Computed values

transition-state theory on RPBE with r2SCAN+rVV10's prefactor gives a single Ir adatom on Cu(110) (remark: the same calculation in r2SCAN+rVV10 missed its lab check on barriers; the adatom is metastable, as it's lower once it enters or rearranges the surface) an adatom hop rate per path along the second-easiest diffusion direction at 25 °C of 2.2e-25 s⁻¹, an adatom hop rate per path along the second-easiest diffusion direction at 100 °C of 6.7e-18 s⁻¹, an adatom hop rate per path along the second-easiest diffusion direction at 250 °C of 2.3e-09 s⁻¹ and an adatom hop rate per path along the second-easiest diffusion direction at 400 °C of 0.00012 s⁻¹. transition-state theory on HSE06-D3(BJ)//r2SCAN+rVV10 predicts that bis(ethylcyclopentadienyl)ruthenium adsorbed on a full inhibitor layer of acetylacetone (enol) (bound by Hacac + NH2* → C5H7O2* + NH3; 3.4 per nm²), less one molecule per cell, on NH$_{2}$/NH-terminated amorphous Si$_{3}$N$_{4}$ (4.3 NH$_{2}$/nm², 4.3 NH/nm²) (1.16 nm² cell) (remark: not checked against measurements; one patch of a glass that a learned potential made; the slab has a lower form; with estimated vibrations) has an Arrhenius activation energy for molecular desorption (250 °C) of 0.74 eV, a log10[k$_{des}$,mol (s⁻¹)] at 150 °C of 9.5, a log10[k$_{des}$,mol (s⁻¹)] at 250 °C of 11.2 and a log10[k$_{des}$,mol (s⁻¹)] at 350 °C of 12.3. r²SCAN gives ScPt2In (Fm-3m) (r2SCAN structure) (remark: the lattice has imaginary phonons at 295 K in one or more functionals) a G/A (ballistic) across (001) of 0.715 ×10¹⁵ S/m², a G/A (ballistic) across (110) of 0.785 ×10¹⁵ S/m² and a G/A (ballistic) across (111) of 0.831 ×10¹⁵ S/m². PBE0-D3(BJ)//ωB97X-D3(BJ) gives the gas-phase dissociation SiH(OEt) → Si(OEt) + H (remark: not checked against measurements) a D_0 of 3.01 eV. rev-vdW-DF2 gives the band of the Si-O stretch of O bonded to Hf and Si (mixed with the motion of the slab's own bonds; Hf-O stretch of O bonded to Hf and Si; one mode per cell) at the reacting site after the step O-H* + HfCl4 → O-HfCl3* + HCl on SiO$_{2}$ (amorphous, surface OH: 4.1 nm⁻²) (1.5 nm² cell) (remark: one small patch, and a learned potential made the glass; the product may have lower forms) an average length of the bonds undergoing the stretching vibration of 1.599 Å. HSE06 predicts that wurtzite-type GaN with lithium substituted on 2.08% and silicon on 4.17% of the cation sites (stress-free, one quasi-random Ga45Si2LiN48 cell) (remark: the same calculation in r2SCAN+rVV10 missed its lab check) has a high-frequency dielectric constant perpendicular to the c axis of 5.03 and a high-frequency relative permittivity ε$_{∞}$ along c of 5.17. r2SCAN+rVV10 predicts that Ta(NMe2)5 adsorbed on bare CoSi2(111), ending in a Si-Co-Si trilayer (coverage 0.91 per nm², intact) (remark: at best metastable, as a reacted form is lower in r2SCAN+rVV10) has a shortest bond from adsorbate N to surface Si of 1.95 Å, a largest change in Ta-N bond length on adsorption of 0.327 Å and a largest change in C-N bond length on adsorption of 0.046 Å. PBE0-D3(BJ)//ωB97X-D3(BJ) predicts that the gas-phase dissociative ionization e⁻ + ZnMe2(py) → ZnMe(py)⁺ + CH3 + 2 e⁻ (py: pyridine) (remark: not checked against measurements) has a minimum energy thermochemically required for the reaction at 0 K of 7.63 eV. HSE06 predicts that Pt on a lattice site in cubic C (Fd-3m, No. 227) (charge +1, 1 unpaired electron) (remark: rough, as its electronic state depends on the k-points; the force constants are rough) has a longitudinal force constant Φ$_{L}$(Pt–C) for the 4 C atoms nearest to Pt of 31.5 eV/Å². ωB97M-V/SMD//B3LYP-D4 with no outer waters predicts that [Ba(C$_{5}$H$_{7}$O$_{2}$)(H$_{2}$O)$_{7}$]+ (solvent: water) (distorted tricapped trigonal prismatic, singlet, ligand bound by 2 carbonyl O; ligand, in any protonation state: acetylacetonate) has a Ba partial atomic charge (IAO) of 1.82 e, an intrinsic atomic orbital charge on the acetylacetonate ligand of -0.82 e, an average net charge per water ligand from IAO population analysis of 0.00 e and an IAO charge on the most positive H of 0.422 e. B2GP-PLYP-D3(BJ)//ωB97X-D3(BJ) gives the gas-phase dissociation YCl2(OEt) → YCl2 + OEt (remark: not checked against measurements; a structure keeps a stray imaginary mode) a D_0 of 5.05 eV. CCSD(T)//ωB97X-D3(BJ) predicts that the gas-phase dissociative ionization e⁻ + CoMe(CO)2 → Co(CO)2 + CH3⁺ + 2 e⁻ (remark: not checked against measurements) has a minimum energy thermochemically required for the reaction at 0 K of 11.55 eV. r2SCAN+rVV10 on r2SCAN geometries gives Na_i in a-SiCN:H ([H] = 21 at.%) (Fermi level at mid-gap) (remark: not checked against measurements; the glass is a bond-switching model; the cell was lower at charge 0, which isn't counted; the guest binds to a flaw of the glass in some cells) an energetically favoured charge state of 1 e. RPBE gives one adsorbed P atom on an Ir(111) substrate (remark: not checked against measurements) an atomic adsorption energy with respect to the isolated atom (negative means binding) of -5.067 eV. ωB97M-V//ωB97X-D3(BJ) gives F⁻ formation from gaseous SiF$_{3}$Cl by electron-induced ion-pair dissociation, leaving SiF$_{2}$Cl⁺ (remark: not checked against measurements) a minimum energy thermochemically required for the reaction at 0 K of 12.02 eV. r2SCAN+rVV10//rev-vdW-DF2 gives the reaction H2O* + F* → HF* + OH* on Co(0001) (remark: not checked against measurements) a ΔE$_{r}$ (each adsorbed species calculated separately) of 0.37 eV. PBE0-D3(BJ) on r2SCAN+rVV10 geometries gives one Xe atom in CH$_{2}$-bridged OSG (SiCOH) with CH$_{2}$ at 25% of the bridging sites (modeled as Si$_{32}$C$_{16}$O$_{48}$H$_{32}$) (at one cell's lowest site, centred 3.41 Å from the nearest atom of the undisturbed glass, closest contact Xe to H 3.42 Å) (remark: not checked against measurements; the glass is a bond-switching model) a solution energy (relative to the free gas, negative if bound) of -0.45 eV. PBEsol on rescaled r2SCAN geometries gives a freestanding NW (wire axis ∥ [110], D = 0.55 nm) of cubic Ag (Fm-3m, No. 225) (4 atoms per repeat, 300 K, current along the wire) (remark: not checked against measurements) a conductance in the ballistic limit of 3.00 G₀, a G$_{ballistic}$/A of 1.00 ×10¹⁵ S/m², a per-area ballistic conductance ratio (G/A)/(G/A)_bulk of 1.08 and a relative conductivity σ/σ$_{bulk}$ (constant-τ approximation, same τ for both) of 1.06. HSE06 on r2SCAN geometries predicts that an O atom (bonded to 2 In and 2 Zn; to 2 In and 1 Zn without the defect; 3.13 Å from the defect) at an O vacancy holding one H (charge +1; as H on metal; the missing O was bonded to 2 In and 2 Zn; nearest metals In at 1.9 Å, Zn at 1.9 Å, In at 2.4 Å, Zn at 2.4 Å and Zn at 3.7 Å) in a-In–Ga–Zn–O with cation ratio In:Ga:Zn = 2:1:3 (remark: such values missed their lab check; a learned potential made the glass; the sign means little, as η is near 1) has a ¹⁷O quadrupole coupling C_Q (eQV_zz/h) of 3.44 MHz. r²SCAN predicts that cubic TiN (Fm-3m, No. 225) (in biaxial tension in (110), equal strains in the plane, free along its normal) (remark: run without spin, though a magnetic state lies lower at the highest stress) has a separation of the titanium–nitrogen neighbours most extended by the load when biaxially strained by 0% of 2.116 Å, a separation of the titanium–nitrogen neighbours most extended by the load when biaxially strained by 0.8% of 2.133 Å, a separation of the titanium–nitrogen neighbours most extended by the load when biaxially strained by 2% of 2.158 Å, a separation of the titanium–nitrogen neighbours most extended by the load when biaxially strained by 4% of 2.200 Å, a separation of the titanium–nitrogen neighbours most extended by the load when biaxially strained by 6% of 2.243 Å and a separation of the titanium–nitrogen neighbours most extended by the load when biaxially strained by 8% of 2.285 Å. r²SCAN predicts that cubic RuAl (Pm-3m, No. 221) (under a constant hydrostatic pressure of 8 GPa, in tension along [111], other stresses relaxed, stress and strain counted from the hydrostatic state) (remark: run without spin, though a magnetic state lies lower at the highest stress) has a transverse strain perpendicular to the loading direction and to [1-10] at 1% tensile strain of -0.3 %, a transverse strain perpendicular to the loading direction and to [1-10] at 2.5% tensile strain of -0.6 %, a transverse strain perpendicular to the loading direction and to [1-10] at 5% tensile strain of -1.3 %, a transverse strain perpendicular to the loading direction and to [1-10] at 7.5% tensile strain of -1.9 %, a transverse strain perpendicular to the loading direction and to [1-10] at 10% tensile strain of -2.5 % and a transverse strain perpendicular to the loading direction and to [1-10] at 12.5% tensile strain of -3.1 %. r2SCAN+rVV10 predicts that the reaction O-SiMe2(NMe2)* + H2O → O-SiMe2(OH)* + HNMe2 (co-reactant's ligand exchange; following O-H* + SiMe2(NMe2)2 → O-SiMe2(NMe2)* + HNMe2; the grafted Si is bonded to one O of the surface) on hydroxylated HfO$_{2}$ (monoclinic) (-111), 2.3 terminal + 2.3 bridging OH/nm^2 (1.31 nm² cell) has a TS distance between the Si and O atoms that become bonded of 2.17 Å, a TS distance between the H and O atoms that become bonded of 1.28 Å, a TS distance between the H and N atoms that become bonded of 1.09 Å, a TS bond length of the shorter of the two O–H bonds that are cleaved of 1.15 Å, a transition-state interatomic distance of the O–H bond broken in the reaction, larger of two values of 1.52 Å and a transition-state interatomic distance of the Hf–N bond broken in the reaction of 4.30 Å. optB88-vdW//rev-vdW-DF2 predicts that the reaction HMe-amd* → Me-amd* + H* on Al/Sc-terminated Al3Sc(111) (HMe-amd: N,N'-dimethylacetamidine, Me-amd: N,N'-dimethylacetamidinate) (remark: the same calculation in rev-vdW-DF2 missed its lab check) has an energy barrier for the surface reaction from the adsorbed initial state of 0.77 eV and an apparent activation barrier, referenced to the gas-phase reactant of -1.04 eV. ωB97M-V//ωB97X-D3(BJ) predicts that the gas-phase dissociation GaMe2(NEtMe) → GaMe(NEtMe) + CH3 (remark: not checked against measurements) has a D_0 of 3.30 eV. PBEsol gives Pd hopping between interstitial positions in corundum (Al$_{2}$O$_{3}$) (path: the lowest for long-range travel within one plane, charge 0) (remark: not checked against measurements) an activation energy for migration of 1.61 eV, a volume of migration, defined as +∂E$_{m}$/∂p of 4.6 Å3, a rate of change of the diffusion barrier with equibiaxial tensile strain in the (001) plane of -30 meV/%, a (∂E$_{m}$/∂ε)_min over orientations, uniaxial stress along [100], tension positive of -72 meV/% and an upper limit over orientations of the slope of hopping barrier versus tensile strain, uniaxial loading along [100] of 23 meV/%. HSE06-D3(BJ)//r2SCAN+rVV10 gives the reaction H* + H* → H2(g) (recombinative desorption) at neighbouring atoms of two dimers in one row (Si-H and Si-H) on H/Si(001)-(2×1) with one subsurface P atom under the active site (2.36 nm² cell) (remark: not checked against measurements; its electronic state is in doubt) a ΔE to the non-interacting products (reaction energy) of 1.27 eV and a pre-desorption reaction energy (to adsorbed products) of 1.20 eV. r2SCAN+rVV10//rev-vdW-DF2 predicts that the reaction CH3NH* → CH2NH* + H* on Si-terminated PtSi(011) (axes b < a < c) (remark: not checked against measurements) has a ΔE$_{r}$ (each adsorbed species calculated separately) of -0.07 eV. transition-state theory on HSE06-D3(BJ)//r2SCAN+rVV10 predicts that the etch step (*Ge)3GeF + H2O(g) → (*Ge)2GeF(OH) + *GeH (H2O breaking the Ge-Ge back bond) on H-terminated Ge(111) (one H per surface Ge atom) (1.25 nm² cell) (remark: r2SCAN+rVV10 missed its lab check on barriers) has a log10 reaction rate (s⁻¹ per free site, from gas, 1 Torr, 25 °C) of -26.7, a log10 reaction rate (s⁻¹ per free site, from gas, 1 Torr, 250 °C) of -14.3, a log10 reaction rate (s⁻¹ per free site, from gas, 1 Torr, 600 °C) of -7.5, a log₁₀ of the surface reaction rate constant k (s⁻¹) from the adsorbed state at 25 °C of -22.0, a log₁₀ of the surface reaction rate constant k (s⁻¹) from the adsorbed state at 250 °C of -7.9 and a log₁₀ of the surface reaction rate constant k (s⁻¹) from the adsorbed state at 600 °C of -0.5. RPBE//r2SCAN+rVV10 predicts that the reaction O-H* + SiCl4 → O-SiCl3* + HCl (first ligand exchange) on hydroxylated anatase TiO2(001), with 4.7 terminal OH per nm² (1.28 nm² cell) (remark: not checked against measurements; a more strongly bound state lies off this path) has an adsorption energy prior to reaction, negative for binding of 0.24 eV. LAK on r2SCAN geometries gives an In atom (bonded to 5 O and 1 H; to 5 O without the defect; 2.04 Å from the defect) at interstitial H (charge -1; as H on metal; nearest metals In at 1.9 Å, Zn at 2.0 Å, In at 2.0 Å, Ga at 3.2 Å and In at 3.5 Å) in amorphous In-Ga-Zn oxide (In:Ga:Zn = 4:1:1) (remark: such values missed their lab check, which had only other elements; a learned potential made the glass; usually not the lowest form at this charge) a QCC C_Q for In-115 of 120 MHz. r2SCAN-D4//ωB97X-D3(BJ) gives the gas-phase dissociative electron attachment e⁻ + FeMe → Fe + CH3⁻ (remark: not checked against measurements) a minimum energy thermochemically required for the reaction at 0 K of 2.24 eV. r²SCAN predicts that a Zn atom (bonded to 4 O; 3.39 Å from the defect) at interstitial H (charge +1; as a hydroxyl; nearest metals Zn at 2.5 Å, Zn at 2.5 Å, Zn at 2.6 Å, Zn at 2.7 Å and Zn at 2.8 Å) in amorphous In-Zn oxide (In:Zn = 1:5) (remark: not checked against measurements; a learned potential made the glass; includes a lasting rearrangement of the glass; without the cell's charged background, about 0.2 eV higher per unit of positive charge; with the core hole its sign may differ) has a Zn 1s binding energy shift in the initial-state approximation, relative to the Zn mean in the pristine film of 0.12 eV and an initial-state zinc 1s core-electron binding energy minus that of the same atom without the defect of 0.05 eV.